First-principles data

CdK$_{2}$S$_{4}$Sn in C2, I$_\text{S}$ (site 2 of 2), 25% I substitution; r²SCAN; net μ$_{spin}$ per cell: 1 μB; maximum local spin moment: 0.201 μB
fcc Cu, Mo$_\text{Cu}$, 1-in-27 replacement; LDA (remark: doubtful); net μ$_{spin}$ per cell: 0.003 μB
GeO$_{4}$Si in P$\bar{4}$2$_{1}$m, V$_\text{Si}^{0}$, 24-atom host supercell; MS2; net μ$_{spin}$ per cell: 3.969 μB; maximum local spin moment: 0.553 μB
InLa$_{3}$O$_{6}$ in Cmc2$_{1}$, As$_\text{O}$ (site 4 of 4), 1-in-24 replacement; GGA-PBEsol; net μ$_{spin}$ per cell: 1 μB; maximum local spin moment: 0.412 μB